Computed values

loss of one N atom from adsorbed CH2N to the Ru(0001) surface, leaving CH2* and N* | r2SCAN+rVV10//rev-vdW-DF2 (remark: not checked against measurements) | reaction energy (each species adsorbed separately): -0.51 eV
a-HfO2 (6.7 OH/nm²), reaction O-[C6H11]* + HfCl4 → O-HfCl3* + [C6H11]Cl at a full inhibitor layer of 3-hexyne (bound by hexyne + H* → C6H11*; 2.5 per nm²), 1.19 nm² cell | optB88-vdW//r2SCAN+rVV10 (remark: not checked against measurements; one patch of a glass that a learned potential made; the separated products may be too high) | reaction energy (from the separated reactants to the separated products): -0.28 eV
SiO2 (amorphous, dried, strained exposed Si, 1.4 free OH/nm²), reaction SiH4 → SiH3* + H*, 1.45 nm² cell | HSE06-D3(BJ)//r2SCAN+rVV10 (remark: not checked against measurements; one patch of a glass that a learned potential made; the slab has a lower form) | reaction energy (from the separated reactants to the adsorbed products): -1.51 eV
the reaction CH3CH2CH* → CH3CH2C* + H* on Ni-terminated δ-Ni2Si(100) (axes b < a < c) | rev-vdW-DF2 (remark: not checked against measurements) | reaction energy (each species adsorbed separately): 0.21 eV
bond scission in MoO(NH2)Cl* to give MoOCl* and NH2* on a β-Mo2N(001) slab terminated by Mo and N atoms | r2SCAN+rVV10//rev-vdW-DF2 (remark: this method puts whole depositions too far uphill) | reaction energy (each species adsorbed separately): 0.08 eV
amorphous Si40C44H60 (SiC:H, [H] = 42 at.%), reaction Si-H + H2O → Si-OH + H2 of one molecule with one Si-H bond, at one 1.49 Å bond picked for a low transition state, with the attacked Si bonded to H at 1.49, C at 1.85, C at 1.93 and C at 1.97 Å, and the leaving H to 1 Si | r2SCAN on r2SCAN+rVV10 geometries (remark: the same calculation in r2SCAN+rVV10 missed its lab check on reaction energies; the glass is a bond-switching model) | reaction energy (from the free gas and the empty glass, with the by-product removed to the gas, negative if favourable): -0.88 eV
the reaction Mo((CH3)3CN)2Cl2* → Mo(CH3C(CH2)(CH3)N)((CH3)3CN)Cl2* + H* on Mo(110) | rev-vdW-DF2 (remark: this method puts whole depositions too far uphill) | reaction energy (each species adsorbed separately): -0.76 eV
TiN(111) capped with a complete F layer in place of the next N layer, reaction F* + BuSH → SBu* + HF (BuSH = butanethiol), 0.93 nm² cell | rev-vdW-DF2//r2SCAN+rVV10 (remark: not checked against measurements) | reaction energy (from the separated reactants to the adsorbed products): -0.22 eV | reaction energy (from the separated reactants to the separated products): 0.09 eV | desorption energy of the gaseous product: 0.30 eV
surface reaction CH3CH* + O* ⟶ CH2CH* + OH* on the Ni(111) slab | optB88-vdW//rev-vdW-DF2 (remark: not checked against measurements) | reaction energy (each species adsorbed separately): 0.18 eV
bare Cu(111) surface, reaction Ru(dmbd)(CO)3 → Ru(CO)3* + dmbd* (Ru(dmbd)(CO)3 = tricarbonyl(2,3-dimethylbutadiene)ruthenium) at a full inhibitor layer of 3-hexyne (bound by hexyne → C6H9* + ½ H2; 2.7 per nm²), less one molecule per cell,, 1.48 nm² cell | r2SCAN+rVV10 (remark: not checked against measurements; the inhibitors move aside, over an unknown barrier) | reaction energy (from the separated reactants to the adsorbed products): -0.95 eV
a-Hf2Si2O5N2, reaction Hf-O + H2O → Hf-OH + H-O of one molecule with one Hf-O bond, at one 2.36 Å bond picked as typical, with the attacked Hf bonded to 6 O and 1 N, and the leaving O to 3 Hf at angles of 91° and 124° to the bond | r2SCAN on r2SCAN+rVV10 geometries (remark: the same calculation in r2SCAN+rVV10 missed its lab check on reaction energies; a learned potential made the glass; other bonds change too; the search is unsure in glasses with a metal) | reaction energy (from the free gas and the empty glass, negative if favourable): 1.05 eV
the reaction Rh(CH3C(O)CHC(CH2)O)(acac)* → Rh(acac)* + CH3C(O)CHC(CH2)O* on Rh(211), acac: acetylacetonate | r2SCAN+rVV10//rev-vdW-DF2 (remark: this method puts whole depositions too far uphill; the slab's lower magnetic state isn't used) | reaction energy (each species adsorbed separately): -0.20 eV